Computed values

The reaction [C2H3O2]* + Ru(dmbd)(CO)3 → [C2H3O2]Ru(dmbd)(CO)2* + CO (Ru(dmbd)(CO)3 = tricarbonyl(2,3-dimethylbutadiene)ruthenium) at a full inhibitor layer of acetic acid (bound by AcOH + OH* → C2H3O2* + H2O; 0.7 per nm²) on methyl-functionalized amorphous SiO$_2$ (model of SiOCH) with 2.8 Si-CH$_3$/nm² and 1.4 OH/nm² (slab cell with a surface area of 1.45 nm²) was studied in rev-vdW-DF2//r²SCAN+rVV10 (remark: not checked against measurements; from a constrained structure, not a true saddle; one patch of a glass that a learned potential made; the slab may have a lower form), where its apparent activation energy relative to the separated reactants equals 1.33 eV and its reaction barrier from the adsorbed state equals 1.84 eV. The reaction Ru(EtCp)2 → C14H17Ru* + H* (by C-H scission; Ru(EtCp)2 = bis(ethylcyclopentadienyl)ruthenium) at a full inhibitor layer of 3-hexyne (bound by hexyne → C6H9* + ½ H2; 2.7 per nm²) on pristine Cu(111) (slab cell with a surface area of 1.48 nm²) was studied in optB88-vdW//r²SCAN+rVV10 (remark: not checked against measurements; an unconfirmed saddle; the inhibitors move aside, over an unknown barrier), where its apparent activation energy relative to the separated reactants equals 1.11 eV, its reaction barrier from the adsorbed state equals 1.91 eV and its shift of the transition-state energy by the inhibitor, inhibited less uninhibited surface, each at its best site equals 0.93 eV.